First-principles data

| Compound | Symmetry | Case | Functional | Remark | Result |
|---|---|---|---|---|---|
| Fe$_{6}$Co | R$\bar{3}$m, #166 | - | DFT (r2SCAN) | - | magnetic moment per atom 2.52 Bohr magnetons per atom |
| Li4SnSiS6 | P1 | +3% uniaxial strain along [100] | DFT (r2SCAN) | - | median optical transition energy 7.005 eV; energy relative to the unstrained structure 2.763 meV per atom; uniaxial stress (tension positive) 1.565 GPa |
| LiHfPtGa | F-43m | - | DFT (PBEsol) | - | E$_{form}$ -0.85 eV/atom |
| Cu2 Ge1 S4 Zn1 | Aem2, orthorhombic | - | PBEsol+D3 | doubtful: it includes the strain energy of another functional's geometry | energy relative to the I$\bar{4}$ ordering 8.887 meV per atom |
| MgPb3Se2Te2 | R3m | -1% biaxial strain in the (10-10) plane | GFN1-xTB (tight binding) | - | energy relative to the unstrained structure 1.453 meV per atom; average in-plane normal stress (+ tensile, − compressive) -0.903 GPa |
| ordered AsSe$_{1.5}$S$_{0.5}$ | Cm, #8 | - | HSE06+D3 | - | theoretical E$_{gap}$ 1.30 eV |
| Sc2Zn5Ga | Amm2 | - | DFT (PBEsol) | - | E$_{form}$ -0.36 eV/atom |
| Mn$_{4}$C$_{3}$O | R$\bar{3}$m, #166 | - | vdW-DF-C09 | - | magnetic moment per atom 1.22 Bohr magnetons per atom |
| NpSO$_{5}$ | - | two-dimensional crystal | MACE-MPA-0+D3(BJ) (machine-learned potential) | - | in-plane ⟨Y$_{2D}$⟩ 34.73 N/m |
| BaSr2CaS4 | Cmmm | -3% biaxial strain in the (001) plane | hybrid DFT (HSE06) | - | cell volume per atom 26.6 Å^3/atom |
| CoPt$_{7}$Si$_{2}$ | I4/mmm, #139 | - | MS0 | - | density of states within about 0.2 eV of the Fermi energy 0.447 states/eV per atom; spin polarization near the Fermi level -0.48 %; largest local spin magnetic moment μ$_{spin}$ 2.427 μB |
| LaPtSbO$_{6}$ | P$\bar{3}$1m, #162 | - | hybrid DFT (HSE06) | - | ρ 7.240 g/cc; average nearest-neighbor distance 2.032 angstrom; unit-cell parameter a 5.280 angstrom; lattice constant c 10.48 angstrom |
| SrPdP | P6$_{3}$/mmc, #194 | - | MACE-MPA-0 (machine-learned potential) | - | lowest zone-centre optic mode frequency (negative when imaginary) 66.07 cm^-1 |
| Ti2Mo2AgCu5 | P4mm | - | PET-OMat-S (machine-learned potential) | - | lowest zone-centre optic mode frequency (negative when imaginary) -116.4 cm^-1 |
| NbAg2 | Immm | - | DFT (PBEsol) | - | ρ 10.24 g/cc; average nearest-neighbor distance 2.736 angstrom; unit-cell parameter a 2.736 angstrom; b 4.321 angstrom; lattice constant c 8.467 angstrom; average of the 12 shortest interatomic distances from the Ag site 2.874 angstrom |
| Ga2AlAs3 | I-4m2 | -1.2% biaxial strain in the (001) plane | PET-OMat-S (machine-learned potential) | without LO-TO splitting | highest Γ-point phonon frequency 370 cm^-1 |